Computed values

1. W₄V₂CN in P3̄m1, in the Ti₄V₂CN lattice: PBEsol+DMFT largest screened d-shell local moment in the paramagnetic phase 0.512 Bohr magnetons, largest equal-time local magnetic moment of any d shell 1.975 Bohr magnetons, quasiparticle mass enhancement 1.323
2. NbIrSn in F4̄3m: PBEsol+DMFT largest screened d-shell local moment in the paramagnetic phase 0.061 Bohr magnetons, largest equal-time local magnetic moment of any d shell 1.709 Bohr magnetons
3. Rh₂In₂Sn in P3̄m1: PBEsol+DMFT largest screened d-shell local moment in the paramagnetic phase 0.045 Bohr magnetons, largest equal-time local magnetic moment of any d shell 1.133 Bohr magnetons, quasiparticle mass enhancement 1.077
4. TiMo4 in R-3m: PBEsol+DMFT largest screened d-shell local moment in the paramagnetic phase 0.079 Bohr magnetons, largest equal-time local magnetic moment of any d shell 1.756 Bohr magnetons, quasiparticle mass enhancement 1.101
5. MnCo in Cmmm: PBEsol+DMFT (remark: not the ground state) largest screened d-shell local moment in the paramagnetic phase 1.398 Bohr magnetons, largest equal-time local magnetic moment of any d shell 2.440 Bohr magnetons, quasiparticle mass enhancement 2.349
6. Pd₂Ni₄ZnCd₅ in I4/mmm, pressurized to 6 GPa: PBEsol+DMFT largest screened d-shell local moment in the paramagnetic phase 0.061 Bohr magnetons, largest equal-time local magnetic moment of any d shell 0.887 Bohr magnetons, quasiparticle mass enhancement 1.243
7. MnAl2 in P4/mmm: PBEsol+DMFT largest screened d-shell local moment in the paramagnetic phase 1.294 Bohr magnetons, largest equal-time local magnetic moment of any d shell 2.273 Bohr magnetons, quasiparticle mass enhancement 2.845
8. CrC (chromium monocarbide) in Fm3̄m: PBEsol+DMFT largest screened d-shell local moment in the paramagnetic phase 0.700 Bohr magnetons, largest equal-time local magnetic moment of any d shell 2.021 Bohr magnetons, quasiparticle mass enhancement 1.723
9. NiSi2 in Fm-3m, +3.6% biaxial strain in the (111) plane: PBEsol+DMFT largest screened d-shell local moment in the paramagnetic phase 0.000 Bohr magnetons, largest equal-time local magnetic moment of any d shell 0.983 Bohr magnetons, quasiparticle mass enhancement 1.072
10. Y₂RuZn₂ in I4/mmm: PBEsol+DMFT largest screened d-shell local moment in the paramagnetic phase 0.049 Bohr magnetons, largest equal-time local magnetic moment of any d shell 1.450 Bohr magnetons, quasiparticle mass enhancement 1.041
11. FePdCu₂ in P4mm, -1% [100] uniaxial strain: PBEsol+DMFT largest screened d-shell local moment in the paramagnetic phase 2.598 Bohr magnetons, largest equal-time local magnetic moment of any d shell 2.779 Bohr magnetons
12. MgAl₂TiO₆ in R3: PBEsol+DMFT largest screened d-shell local moment in the paramagnetic phase 0.042 Bohr magnetons, largest equal-time local magnetic moment of any d shell 1.156 Bohr magnetons
13. MnPdO4 in P-1: PBEsol+DMFT largest screened d-shell local moment in the paramagnetic phase 2.939 Bohr magnetons, largest equal-time local magnetic moment of any d shell 3.141 Bohr magnetons
14. MgRuPdIn in F-43m, -2.4% biaxial strain in the (111) plane: PBEsol+DMFT largest screened d-shell local moment in the paramagnetic phase 0.143 Bohr magnetons, largest equal-time local magnetic moment of any d shell 1.385 Bohr magnetons, quasiparticle mass enhancement 1.237
15. MoO₂I₂ in C2/c, pressurized to 2 GPa: PBEsol+DMFT largest screened d-shell local moment in the paramagnetic phase 0.083 Bohr magnetons, largest equal-time local magnetic moment of any d shell 1.637 Bohr magnetons, quasiparticle mass enhancement 1.032
16. TiSi₂C₃ in P3m1, pressurized to 5 GPa: PBEsol+DMFT largest screened d-shell local moment in the paramagnetic phase 0.022 Bohr magnetons, largest equal-time local magnetic moment of any d shell 1.467 Bohr magnetons